DFT results

Crystal & Symmetry & Case & Theory & Remark & Result \\
\hline
amorphous Si$_{36}$N$_{22}$C$_{28}$H$_{54}$ (SiCN:H, [H] = 39 at.%) & - & reaction Si-CH3 + CH3OH → Si-OCH3 + CH4 of one molecule with one Si-CH3 bond, at the bond giving the lowest saddle point located & r²SCAN on r²SCAN+rVV10 geometries & barely checked against measurements; the glass is a bond-switching model; probably about 0.2 eV too low, to judge by coupled cluster on molecules & activation barrier (from the molecule's lowest state beside the bond) 1.73 eV \\
La$_{3}$TiSb$_{5}$ & P6$_{3}$/mcm & r2SCAN-relaxed structure & LAK + Boltzmann transport with a constant relaxation time & the same calculation in r2SCAN missed its lab check on Hall coefficients for a constant mean free path; without dispersion, so weakly bound layers or chains may lie too far apart; the mean Hall coefficient's sign depends on the scattering that is assumed; so anisotropic that a polycrystal's value can lie far from the mean & ordinary weak-field Hall coefficient at 295 K (negative if electron-like) (field along a) 9.53 ×10⁻¹⁰ m³/C; ordinary weak-field Hall coefficient at 295 K (negative if electron-like) (field along c) -1.69 ×10⁻¹⁰ m³/C; ordinary weak-field Hall coefficient at 295 K (negative if electron-like) (averaged over directions) 5.79 ×10⁻¹⁰ m³/C \\
Al(CH3CH(CH2)CH3)2(Me-amd) adsorbed on Al-terminated θ-CuAl2(001) & - & Me-amd: N,N'-dimethylacetamidinate & detailed balance with unit sticking on rev-vdW-DF2 & this method missed its lab check on binding energies & log10 of the desorption rate constant in s⁻¹ (200 °C) 2.0; log10 of the desorption rate constant in s⁻¹ (300 °C) 5.5; log10 of the desorption rate constant in s⁻¹ (400 °C) 8.0 \\
amorphous InGaZnO4 (cooled at 3 K/ps) & - & In atom (neighbours O at 2.04, 2.16, 2.19, 2.23, 2.24 and 2.63 Å; nearest metal In at 3.22 Å; 2.28 Å from the defect) at interstitial H (charge +1; as a hydroxyl; nearest metals In at 2.3 Å, Zn at 2.4 Å, Zn at 2.4 Å, Ga at 2.7 Å and In at 2.8 Å) & r²SCAN ΔSCF & not checked against measurements; a learned potential made the glass; includes a lasting rearrangement of the glass; without the cell's charged background, about 0.2 eV higher per unit of positive charge & core-level In 3d binding-energy shift (relative to its element's mean in the defect-free film) -0.03 eV \\
F in place of one Si atom 0.6 Å below the Co/Si-terminated CoSi(100) surface & - & F relaxes off the site & rev-vdW-DF2 & metastable, as the impurity lies lower away from the site & height of F above the clean surface's top atoms 0.72 Å; displacement of F from the lattice site 1.75 Å; distance from F to the nearest Co 1.92 Å; Bader charge of F -0.69 e; largest displacement of a host atom 0.11 Å \\
an isolated pair of neutral H and Co atoms & - & lowest electronic state found, positive if the Co end is positive & scalar-relativistic r²SCAN & - & dipole moment (1.2 Å apart) 2.07 D \\
conversion of the SiHOC(CH$_{3}$)(CHC(CH$_{3}$)(O)) adsorbate to acetylacetonate and SiH adspecies at the Si-terminated (011) face of PtSi (Miller indices for a unit cell with b < a < c) & - & acac: acetylacetonate & r²SCAN+rVV10//rev-vdW-DF2 & the same calculation in rev-vdW-DF2 missed its lab check; a much lower path may exist & activation barrier from the adsorbed reactant 1.77 eV \\
non-crystalline In–Ga–Zn oxide with [In]:[Ga]:[Zn] = 1:4:1 & - & O atom (bonded to 3 Ga at 1.87 to 1.93 Å), non-defective cell, melt-quench realization 2 & DFT (r2SCAN) & such values missed their lab check; a learned potential made the glass & quadrupole coupling C_Q of ¹⁷O 5.26 MHz; field-gradient asymmetry η 0.53 \\